Computed values

Within DFT-r2SCAN, BaZrO2 [P4/mmm] is found to have a density of 6.13 g/cm³, an energy above competing phases of 88 meV/atom, a cohesive energy of 6.26 eV/atom and a states at Fermi level of 0.15 per eV per atom.

Ti3AuSb5 [P63/mcm] was studied in r²SCAN+rVV10, where its volume equals 21.2 Å³ per atom.

Within DFT-r2SCAN, the (411) surface of Ca4MgPtSi2 [I4/mcm] is found to have a work function of 2.96 eV.

Within r²SCAN+U, CuFeNbO6 [P21] is found to have a calculated band gap of 0.00 eV.

Hf2Ni3Cu4Cd2Zn [P63mc] was studied in DFT-r2SCAN (remark: the magnetic order is undecided), where its largest atomic moment equals 0.09 μB, its magnetisation equals 0.02 T, its size of the spin polarisation at Fermi level equals 2 % and its lead of parallel spins over the best other order equals 1 meV per magnetic atom.

Within DFT-r2SCAN, MoSi3 [P-1] is found to have a magnetic moment of 0.00 μB per atom.

Sn2NbTe6 [Pm] was studied in r²SCAN+rVV10, where its calculated band gap equals 0.00 eV.

BiGeSe4 [P21/c] was studied in r²SCAN+rVV10, where its formation energy equals -0.29 eV per atom.

PbSi6 [P21/m] was studied in DFT-r2SCAN, where its formation energy equals 0.03 eV per atom.

Within DFT-r2SCAN, ThSeS [Pnma] is found to have a volume of 23.9 Å³ per atom.

Within DFT-r2SCAN, CuAl3O5 [C2/m] is found to have a density of 4.38 g/cm³, an energy above competing phases of 77 meV/atom and a cohesive energy of 5.99 eV/atom.

Within DFT-r2SCAN, MnTcF6 [P2/c] is found to have a density of 4.09 g/cm³, an energy above competing phases of 22 meV/atom and a cohesive energy of 4.49 eV/atom.

Sn2O4Se [P21/c] was studied in r²SCAN+rVV10, where its calculated band gap equals 0.11 eV.

GdNbSiN4 [C2/c] was studied in r²SCAN+rVV10, where its calculated least direct gap equals 2.40 eV.

Within DFT-r2SCAN, ScTiPt2 [C2] is found to have a magnetic moment of 0.00 μB per atom.

Within DFT-r2SCAN, Zr3TaMo2B2N4 [Amm2] is found to have a density of 8.93 g/cm³, an energy above competing phases of 74 meV/atom, a cohesive energy of 6.98 eV/atom and a states at Fermi level of 0.26 per eV per atom.

Au3AlO4 [P-1] was studied in AFQMC on cohesion (against r²SCAN), where its correction by AFQMC to the cohesive energy equals -0.07 eV per atom.

SrHf(BO3)2 [R3] was studied in PBE0, where its calculated least direct gap equals 7.75 eV, its calculated band gap with spin-orbit coupling equals 7.67 eV, its density equals 5.20 g/cm³ and its energy above competing phases equals -15 meV/atom.

Within DFT-r2SCAN, the (101) surface of ordered Rb0.25K0.5Li0.25Ge0.75Si0.25 [P212121] is found to have a surface energy of 0.32 J/m².

Within DFT-r2SCAN, ZrTi2Ni3As [Cmcm] is found to have a formation energy of -0.51 eV per atom.

Within r²SCAN+rVV10, Sc2Ag3Sb3 [Imm2] is found to have a formation energy of -0.46 eV per atom.

CaMnFeHfO6 [P21] was studied in DFT-r2SCAN, where its formation energy equals -2.73 eV per atom.

Sc2ZrFe3Ge3 [Pnma] was studied in DFT-PBEsol, where its magnetic moment equals 0.00 μB per atom.

CaCd2Cl6 [C2/m] was studied in DFT-r2SCAN, where its volume equals 27.0 Å³ per atom.